| crystal | symmetry | case | method | remark | result |
|---|---|---|---|---|---|
| reaction acac* → CH3C(O)CHC(CH2)O* + H* on Si-terminated IrSi(011) (axes b < a < c) | - | acac: acetylacetonate | rev-vdW-DF2 | - | carbon-hydrogen distance in the activated complex (bond being broken) 1.42 Å; magnitude of the TS imaginary frequency with the slab atoms held fixed 581 1/cm; q_Bader(ads) at the TS -1.27 e; ZPE correction to the forward barrier -0.15 eV |
| Al7GaN8 | Cm | zirconium replacing aluminum, ordered compound, not a random alloy, Wyckoff site 4b, 4 × N at d_avg = 1.89 Å | DFT-HSE06 | - | d_min(Zr–N), q = +1 2.02 Å; magnitude of the Zr displacement from its lattice site for defect charge +1 0.07 Å; d_min(Zr–N), q = 0 2.03 Å; magnitude of the Zr displacement from its lattice site for defect charge 0 0.25 Å; d_min(Zr–N), q = -2 2.03 Å; magnitude of the Zr displacement from its lattice site for defect charge -2 0.42 Å |
| Si0.5Ge0.5(100)-(2×1), with one H on each dimer atom | - | etch step F2(g) → F (on a further Si) + F (on its neighbour Si), with the surface's Si-Si and Ge-Si parted (the first reaction of F2 near the Ge-Si back bond of (*Si)2(*SiH)GeH), at a site where one Si atom starts bonded to Si at 2.36, Si at 2.36, Si at 2.39, Ge at 2.41 Å, 1.22 nm² cell | rev-vdW-DF2//r2SCAN+rVV10 | not checked against measurements; its electronic state is in doubt; one random arrangement of the alloy | energy of reaction, separated reactants to product -5.14 eV |
| decomposition of chemisorbed or physisorbed AlClI2 to surface-bound AlI2 and Cl on Al/Co-terminated CoAl(110) | - | - | harmonic transition-state theory on optB88-vdW//rev-vdW-DF2 | the same calculation in rev-vdW-DF2 missed its lab check on barriers; a bond is so stretched that an adsorbate may be little more than its pieces | log₁₀(k_−1/s⁻¹), reverse step, per site with θ = 1 for each reacting adsorbate, T = 300 °C 6.4 |